{"compound": "polar o-HfO2 co-doped with cation-site Nb (12.5%) and anion-site N (6.25%)", "system": "zero stress, one Hf28Nb4O60N4 SQS supercell, coherent switching, oxygen moving across the cation planes, Pbcm pathway", "method": "HSE06 on r2SCAN+rVV10 geometries", "remark": "not checked against measurements", "barrier height for polarization switching [meV per formula unit]": 174.0}
{"compound": "polar orthorhombic (Pca21) Hf0.5Zr0.5O2 with Y on 6.25% of the cation sites and Ta on 6.25% of the cation sites", "system": "stress-free, one quasi-random Hf14Zr14Y2Ta2O64 cell, uniform polarization reversal through the tetragonal structure", "method": "r2SCAN+rVV10", "remark": "not checked against measurements", "barrier height for polarization switching [meV per formula unit]": 52.9, "E_reversed − E_initial (dopants fixed in place) [meV per formula unit]": -4.1, "Psp (half the switching charge along c) [μC/cm2]": 53.1}
{"compound": "polar Pca2₁ phase of Hf0.5Zr0.5O2 with 3.12 cat.% Al and 3.12 cat.% Ta", "system": "fully relaxed, one Hf15Zr15AlTaO64 SQS, lowest unconstrained polarization switching pathway found for 32 f.u.", "method": "HSE06 on r2SCAN+rVV10 geometries", "remark": "not checked against measurements", "barrier height for polarization switching [meV per formula unit]": 38.6}
{"compound": "Pca2_1 HfO2:(Al,Sc) with 3.12% Al and 3.12% Sc on the cation sublattice and 1.56% charge-compensating V_O on the O sublattice", "system": "zero pressure, single Hf30AlScO63 SQS realization, uniform (no nucleation or domain walls) switching through the tetragonal phase", "method": "PBEsol", "remark": "not checked against measurements", "barrier height for polarization switching [meV per formula unit]": 62.2, "E_reversed − E_initial (dopants fixed in place) [meV per formula unit]": 18.2, "Psp (half the switching charge along c) [μC/cm2]": 49.9}
{"compound": "wurtzite GaN with 25% B on the cation sublattice", "system": "zero stress, single Ga36B12N48 SQS, homogeneous polarization switching via the nonpolar h-BN-like phase", "method": "LDA", "remark": "not checked against measurements", "barrier height for polarization switching [meV per formula unit]": 382.2, "E_reversed − E_initial (dopants fixed in place) [meV per formula unit]": -0.5}
{"compound": "GaN in the wurtzite structure", "system": "(0001) epitaxial film, -1% biaxial strain, polarization reversal of 48 formula units along the lowest path found without constraints", "method": "PBEsol", "remark": "not checked against measurements", "barrier height for polarization switching [meV per formula unit]": 126.5}
{"compound": "layer-ordered wurtzite AlN with Sc on 16.7% of cation sites, filling one basal plane after the next adjacent one", "system": "homogeneous ferroelectric switching via the layered hexagonal (h-BN-like) state, Al40Sc8N48 supercell, zero external stress", "method": "PBEsol", "remark": "not checked against measurements", "barrier height for polarization switching [meV per formula unit]": 128.2, "E_reversed − E_initial (dopants fixed in place) [meV per formula unit]": -0.1}
{"compound": "wurtzite GaN with 8.33% Sc on the cation sublattice", "system": "(0001) film, -1% biaxial strain, one Ga44Sc4N48 SQS, lowest-barrier unconstrained switching path found, 48 f.u.", "method": "LDA", "remark": "not checked against measurements", "barrier height for polarization switching [meV per formula unit]": 114.0}
{"compound": "polar orthorhombic (Pca21) ZrO2 with 6.25% Ge on the cation sites, the dopants filling adjacent cation planes in turn, normal to the b axis", "system": "Pbcm-mediated uniform switching, O displaced through the metal planes, Zr30Ge2O64 supercell, no external stress", "method": "PBEsol", "remark": "not checked against measurements", "barrier height for polarization switching [meV per formula unit]": 178.1, "E_reversed − E_initial (dopants fixed in place) [meV per formula unit]": 15.4, "Psp (half the switching charge along c) [μC/cm2]": 75.0}
{"compound": "Hf0.5Zr0.5O2:Mg (Pca2₁, 3.12% cation-site substitution, 1.56% of O sites vacant for charge balance)", "system": "+2% biaxially strained (001) film, disorder represented by a single Zr16Hf15MgO63 SQS, concerted polarization flip via Pbcm as the oxygens pass between cations from one side of their plane to the other", "method": "r2SCAN+rVV10", "remark": "not checked against measurements", "barrier height for polarization switching [meV per formula unit]": 150.1, "E_reversed − E_initial (dopants fixed in place) [meV per formula unit]": 0.7, "Psp (half the switching charge along c) [μC/cm2]": 69.3}
{"compound": "HfO2:Bi (Pca2₁, 12.5% cation-site substitution, 3.12% of O sites vacant for charge balance)", "system": "zero stress, one Hf28Bi4O62 SQS supercell, coherent switching, oxygen moving across the cation planes, Pbcm pathway", "method": "PBEsol", "remark": "not checked against measurements", "barrier height for polarization switching [meV per formula unit]": 172.3, "E_reversed − E_initial (dopants fixed in place) [meV per formula unit]": 28.8, "Psp (half the switching charge along c) [μC/cm2]": 71.5}
{"compound": "wurtzite ZnO with 4.17% Be on the cation sublattice", "system": "zero stress, single Zn46Be2O48 SQS, homogeneous polarization switching via the nonpolar h-BN-like phase", "method": "PBEsol", "remark": "not checked against measurements", "barrier height for polarization switching [meV per formula unit]": 139.2, "E_reversed − E_initial (dopants fixed in place) [meV per formula unit]": 0.0, "Psp (half the switching charge along c) [μC/cm2]": 87.1}
{"compound": "wurtzite Al0.67Sc0.33N with 8.33% Y on the cation sublattice", "system": "(0001)-oriented film at -3% epitaxial strain, biaxial, one Al28Sc16Y4N48 special quasirandom structure, uniform switching through the hexagonal layered (h-BN-type) phase", "method": "PBEsol", "remark": "not checked against measurements", "barrier height for polarization switching [meV per formula unit]": 326.6, "E_reversed − E_initial (dopants fixed in place) [meV per formula unit]": 6.2}
{"compound": "Hf0.5Zr0.5O2:Sc (Pca2₁, 6.25% cation-site substitution, 1.56% of O sites vacant for charge balance)", "system": "(111) film, -3% biaxial strain, one Hf15Zr15Sc2O63 SQS, lowest-barrier unconstrained switching path found, 32 f.u.", "method": "r2SCAN", "remark": "not checked against measurements; the path passes a structure below both polar states; its saddle is one of uniform reversal", "barrier height for polarization switching [meV per formula unit]": 14.9}
{"compound": "Pca2_1 Hf0.5Zr0.5O2:(Y,Ce) with 6.25% Y and 3.12% Ce on the cation sublattice and 1.56% charge-compensating V_O on the O sublattice", "system": "zero pressure, single Zr15Hf14Y2CeO63 SQS realization, uniform (no nucleation or domain walls) switching through the tetragonal phase", "method": "HSE06 on r2SCAN+rVV10 geometries", "remark": "not checked against measurements", "barrier height for polarization switching [meV per formula unit]": 43.3}
{"compound": "wurtzite ZnO with uncompensated vacancies on 4.17% of the O sites", "system": "stress-free, Zn48O46 cell, uniform polarization reversal through the layered hexagonal structure", "method": "r2SCAN", "remark": "not checked against measurements", "barrier height for polarization switching [meV per formula unit]": 129.9, "E_reversed − E_initial (dopants fixed in place) [meV per formula unit]": -0.1, "Psp (half the switching charge along c) [μC/cm2]": 85.6}